First-principles data

second intermediate in the aqueous-phase oxidation of the Al-P bond of Al(OH)2(H2O)-PH2 by H2O2, with Al(OH)2(H2O)-PH2 modelling AlP, 3 further explicit waters, etchant at 1 mol/L, multistep oxidation; at this point: with the bond whole and a new group other than water on the metal | B3LYP-D4/C-PCM | Al–P(leaving group) distance 2.659 Å